DFT results

With r²SCAN, we obtain for O8SnZr3 (P1, #1) an energy of formation of -3.24 eV per atom. Calculations on jadeite (NaAlSi2O6) (C2/c) with r²SCAN yield an energy of formation of -3.01 eV per atom. As measured, it has a formation enthalpy of -3025.1 kJ/mol (jadeite, 298 K, assessed for consistency with phase equilibria). Calculations on ordered Mg0.25Cd0.75Se (I-42m, #121) with HSE06 yield an energy of formation of -0.92 eV per atom. Calculations on C2SiTa3 (P63/mmc, #194) with r²SCAN yield an energy of formation of -0.57 eV per atom. Calculations on ordered W0.5Mo0.5 (Fd-3m, #227) with r²SCAN yield an energy of formation of 0.00 eV per atom. Calculations on OV8 (P42/mnm, #136) with r²SCAN yield an energy of formation of -0.55 eV per atom. Calculations on MnNiSi2 (P21/m, #11) with r²SCAN yield an energy of formation of -0.31 eV per atom. With HSE06, we obtain for BaO6SiTe (P312, #149) an energy of formation of -2.16 eV per atom. Calculations on IrMo3 (Pm-3n, #223) with r²SCAN yield an energy of formation of -0.10 eV per atom. Calculations on La3Sn2Zn (Pnma, #62) with r²SCAN+rVV10 yield an energy of formation of -0.78 eV per atom. Calculations on BFeLa (I4/mmm, #139) with revTPSS yield an energy of formation of -0.28 eV per atom. Calculations on DyGa3 (R-3m) with r²SCAN yield an energy of formation of -0.58 eV per atom. Calculations on GeTe4Zn2 (I-4, #82) with HSE06 yield an energy of formation of -0.36 eV per atom. With r²SCAN, we obtain for Bi6IrO12 (R-3, #148) an energy of formation of -1.18 eV per atom. With r²SCANh, we obtain for BaO3Zn2 (Immm, #71) an energy of formation of -2.05 eV per atom. Calculations on CdMg30O32Zn (P4/mmm, #123) with HSE06 yield an energy of formation of -2.69 eV per atom.